formula  space group  case  method  remark  E_form [eV]
ScYB4  P6/mmm  point defect Vac_{Y}^0, 24-atom supercell, referenced to the pure elements  DFT-LDA  doubtful: it includes the strain energy of another functional's geometry  4.86
GaHg2CuTe4  I-4  point defect Cu_{i}^0, 32-atom supercell, referenced to the pure elements  AM05  doubtful: it includes the strain energy of another functional's geometry  0.99
SnGeSSe3  C2/m  point defect Sn_{S}^0, 24-atom supercell, referenced to the pure elements  rVV10  doubtful: it relaxed to a cell whose proportions differ from the given one's by over 8%  -0.01
ordered Cd0.125Zn0.875O  P3m1  point defect Vac_{Zn}^0 (site 6 of 7), 64-atom supercell, referenced to the pure elements  r²SCAN  -  5.98
In7Au2Ba3  C2/m  point defect B_{i}^0, 36-atom supercell, referenced to the pure elements  BEEF-vdW  doubtful: it includes the strain energy of another functional's geometry  2.73
ordered AlP0.875As0.125  Pm  point defect H_{i}^0, 32-atom supercell, referenced to the pure elements  GGA-PBEsol  doubtful  1.69
ScBaNaSi2O7  P2_1/m  point defect Vac_{O}^0 (site 2 of 5), 24-atom supercell, referenced to the pure elements  SOGGA11  -  4.95
Ti3Mo3Al2  R32  neutral C interstitial, 32-atom cell, from the pure elements  DFT-LDA  doubtful: it includes the strain energy of another functional's geometry  0.53
V4Ta3HfC8  Pm  point defect Hf_{Ta}^0 (site 1 of 3), 32-atom supercell, referenced to the pure elements  GGA-PBEsol  -  -0.48
In3As2Sb  Pmm2  neutral Sb-on-In antisite (site 3 of 4), 24-atom cell, from the pure elements  r²SCAN  doubtful  1.88
HgSe  -  neutral Hg vacancy in a sheet, 32-atom cell, Hg-rich  PET-OMat-S+D3(BJ) (machine-learned potential)  -  0.83
PdRh2  P-3m1  point defect B_{i}^0, in the palladium-rich limit, using a cell of 27 atoms  mBEEF  doubtful: it includes the strain energy of another functional's geometry  -0.63
ordered Ge3.5Si3.5C  Cm  point defect Si_{i}^0, 32-atom supercell, referenced to the pure elements  HSE  doubtful: it includes the strain energy of another functional's geometry  1.40
AlKRbF5  Pmmm  point defect Vac_{K}^0, 32-atom supercell, referenced to the pure elements  r²SCAN  -  7.33
MoW3Ge4Si4  P4mm  point defect Vac_{Mo}^0, 48-atom supercell, referenced to the pure elements  OFR2  doubtful: it includes the strain energy of another functional's geometry  3.41
BaAl2Sn2  I4/mmm  neutral Al vacancy, 25-atom cell, from the pure elements  GGA-PBEsol  -  0.00
SnZnCa2  P4/mmm  point defect Vac_{Sn}^0, 32-atom supercell, referenced to the pure elements  r²SCAN  -  1.69
Pt3Ca2Sb  R-3m  point defect Ca_{Sb}^0, 24-atom supercell, referenced to the pure elements  PET-OMat-S (machine-learned potential)  -  1.33
Ta2WTiC4  Cmmm  neutral Ti vacancy, 32-atom cell, from the pure elements  SevenNet-0 (machine-learned potential)  -  4.57
BiFe2NaO6  R3  point defect Vac_{Na}^0, 40-atom supercell, referenced to the pure elements  r2SCAN+rVV10  doubtful: it includes the strain energy of another functional's geometry  4.49
AlZnPd4Zr2  P-3m1  point defect Vac_{Al}^0, 72-atom supercell, referenced to the pure elements  GGA-PBEsol  -  2.61
AlGa6Y  P4/mmm  point defect C_{i}^0, 64-atom supercell, referenced to the pure elements  r2SCAN-L  doubtful: it includes the strain energy of another functional's geometry  1.46
PtTl2Cl5Br  I4mm  point defect H_{i}^0, 36-atom supercell, referenced to the pure elements  SevenNet-l3i5 (machine-learned potential)  -  0.19
In3SbSe2  I4/mmm  point defect In_{Se}^0, 30-atom supercell, referenced to the pure elements  SOGGA  doubtful: it includes the strain energy of another functional's geometry  1.25